Simulation summary

At the HSE06+D3(BJ) level, an ultrathin sheet of BiSbTe3 (#160) (3-layer-thick film) (remark: doubtful) shows an ionization potential of 5.03 eV.

At the GGA-PBEsol level, ZrTaNbMo3C6 (Pm) shows a calculated electronic band gap of 0.00 eV.

At the GGA-PBEsol level, the (110) surface of Ti3Nb2N5 (I4/mmm) (8.6 Å film) shows a surface energy σ of 1.39 J m⁻².

According to PBE0@PBE, a sheet of β-GaSe (P63/mmc) (2 layers) has an electron affinity of 3.29 eV. As measured, GaSe (phase not stated) has an electron affinity of 3.35 eV.

At the GGA-PBE level, CdGeN2 (#160) shows a lattice parameter a of 3.345 angstrom, a lattice parameter c of 17.41 angstrom, a D_calc of 6.290 g/cm3, an average nearest-neighbor distance of 1.947 angstrom and a minimum distance between any two atoms of 1.773 angstrom.

At the GGA-PBEsol level, a Ga atom occupying an Al lattice site (site 2 of 4) in Al4TaTi (#38) (1/24 substitution) shows a ΔE_sub of -0.07 eV.

According to GGA-PBE, GeCSi6 (#146) (remark: doubtful: the reference from which the result counts may be unsound) has an energy relative to the composition-weighted average of GeSi3 and CSi3 in their R-3 forms of 133.6 meV per atom.

At the AM05 level, the Ni2Al3 (10-11) surface (#166) (9.5 Å thick film) shows a density of states within about 0.2 eV of the Fermi energy of 0.593 states/eV per atom.

According to GGA-PBEsol, a sheet of NbW3Te3SSe4 (remark: doubtful) has a work function of 5.03 eV.

At the GGA-PBE level, TaMoW2CN3 (P3m1) shows a V/N of 10.5 Å3/atom.

According to BLYP, the (100) surface of HfZrO4 (Pmmn) (3.5 Å film) has an ionization potential of 5.61 eV.

According to WC, a neutral Ru vacancy in CsCl-type RuSi (Pm-3m) (32-atom cell) has a density of states within about 0.4 eV of the Fermi energy of 0.213 states/eV per atom.